With HSE06, we obtain for Heusler Fe2MnSi (-1.6% (110) biaxial strain) (remark: doubtful; without LO-TO splitting) a top zone-centre optical mode of 323 cm^-1.

Calculations on AuLi2NaI4 (#121) with LDA yield an E_form of -1.13 eV/atom.

Calculations on KAcPb2Se4 (I4/mmm) with WC yield a calculated minimum direct energy gap of 1.012 eV.

Calculations on HgAcO6I (#149) with HSE06 yield a calculated energy gap of 3.10 eV.

Calculations on Zr5Mo2 (I4/mmm) with optB86b-vdW yield a mean atomic volume of 20.1 Å³/atom.

With AM05, we obtain for YAu2AgGa2 (P-3m1) an E_form of -0.53 eV/atom.

Calculations on In2SrSe4 (#97) with WC yield a calculated energy gap of 1.63 eV.

With PBEsol, we obtain for KN3 (R-3m) (+6.75% shear strain between [1-100] and [11-20]) a calculated energy gap of 4.27 eV.